r2SCAN gives Y2Pd2In [#65] a plasma frequency of 4.27 eV, a root mean square (RMS) electron velocity on the Fermi surface of 5.86 ×10⁵ m/s, a λ × ρ0 of 16.8 ×10⁻¹⁶ Ω m², a minimum plasma frequency of 2.85 eV, a maximum plasma energy ħω_p of 5.19 eV and a ρλ product along the best axis of 12.0 ×10⁻¹⁶ Ω m². r²SCAN+rVV10 gives BaCuAs [#194] an ε″ (interband, 0.5 eV) of 0.27, an ε″ (interband, 0.75 eV) of 0.05, an ε″ (interband, 1 eV) of 1.1, an ε″ (interband, 1.25 eV) of 2.7, an ε″ (interband, 1.5 eV) of 4.6 and an ε″ (interband, 2 eV) of 15. r2SCAN predicts that Ti2ON [#123] has an electronic DOS at the Fermi energy of 0.52 per eV per atom. r2SCAN gives Mg3Ir4Ga4 [#71] an average Bader volume per Mg atom of 5.5 Å^3, an average Bader volume per Ir atom of 25.7 Å^3 and an average Bader volume per Ga atom of 14.1 Å^3. r2SCAN predicts that Na2MnScS4 [#10] has an average Bader volume per Na atom of 9.0 Å^3, an average Bader volume per Mn atom of 10.5 Å^3, an average Bader volume per Sc atom of 9.9 Å^3 and an average Bader volume per S atom of 29.0 Å^3. r2SCAN predicts that ScZrCSe [#186] has a reflectivity at 450 nm of 39 %, a reflectivity at 550 nm of 40 %, a reflectivity at 633 nm of 38 % and a reflectivity at 650 nm of 39 %. r2SCAN predicts that Cs3HgCd2F9 [P-3m1] has a volume per atom of 18.4 Å3/atom. r2SCAN predicts that PbRuF6 [P-1] has a ⟨μ_spin(Ru)⟩ including induced moments of 2 μ_B. r2SCAN gives SrAg6Al4 [#187] an ε″ (interband, 3 eV) of 7.3 and an ε″ (interband, 5 eV) of 4.8. r2SCAN gives Zr3Pd2In [P4/mmm] a nearest-neighbour Zr–Pd distance of 2.82 Å and a nearest-neighbour Zr–In distance of 3.14 Å. r²SCAN+rVV10 gives Y6BiSe5 [#12] a resistivity × MFP, worst axis of 25.6 ×10⁻¹⁶ Ω m². r2SCAN gives YCuSi3 [#10] a number of electrons in occupied 4d states per Y atom of 2.3, a barycentre of the filled part of the Y 4d band referenced to the Fermi energy of -3.25 eV, a number of electrons in occupied 3d states per Cu atom of 9.7, a barycentre of the filled part of the Cu 3d band referenced to the Fermi energy of -4.76 eV, a number of electrons in occupied 3p states per Si atom of 2.9 and a barycentre of the filled part of the Si 3p band referenced to the Fermi energy of -4.24 eV.